DFT results

Ag2TiF6 (P42/mnm, #136), Al_Ti defect by r2SCAN with HSE06 band edges (remark: further charges may be stable) → transition level above valence band (0/-1) 1.74 eV, transition level below conduction band (0/-1) 2.48 eV
MnCoRhAl (F-43m) by r2SCAN+SOC → orbital moments (spins along [1 −1 1], Mn) 0.016 μB, orbital moments (spins along [1 −1 1], Rh) 0.008 μB, orbital moments (spins along [110], Mn) 0.017 μB